Calculated properties

Compound & Space group & Case & Method & Remark & Result \\
\hline
monoclinic hafnia & P21/c, #14 & La at the Hf position complexed with C at the O position, charge-state-specific ground-state geometry & DD-r²SCAN & not checked against measurements & relaxation volume in charge state -2 with the Fermi level at the valence band maximum 22.3 Å3; V_rel (q = -2, EF = CBM) 19.8 Å3 \\
first intermediate in the aqueous cleavage of the Ge-N bond of GeF3-NHGe(OH)3 (a cluster model of the oxidised surface of a nitride of Ge) by HF2⁻ & - & 3 further explicit waters, etchant at 1 mol/L, associative path; at this point: adduct & ωB97M-V/SMD//B3LYP-D4 & - & WBI(Ge–N_leaving) 0.83; charge of the central Ge in Knizia's intrinsic atomic orbital scheme 1.83 e; charge of the departing N atom in the intrinsic atomic orbital basis -1.09 e; Wiberg bond index (WBI) for the new Ge-O bond 0.56 \\
COD overlayer on Rh(100) & - & 1.82 nm² cell, cod: 1,5-cyclooctadiene & RPBE//rev-vdW-DF2 & not checked against measurements; a forced packing, past saturation & E_ads per adsorbate at 4.4 nm⁻² (average, negative = bound) 2.18 eV; E_ads per adsorbate at 5.0 nm⁻² (average, negative = bound) 3.51 eV \\
InGaZnO4 (amorphous, surface OH: 6.9 nm⁻²) & - & band of the bend of OH bonded to two Zn (mixed with the bend of OH bonded to Ga and In; the lower in wavenumber of 2 such; one mode per cell) at the reacting site after the step O-H* + AlMe3 → O-AlMe2* + CH4, 1.2 nm² surface cell & DFT-PBEsol & not checked against measurements; one small patch, and a learned potential made the glass; the product may have lower forms & IIR per cell (E ⊥ surface) 0.1 km/mol \\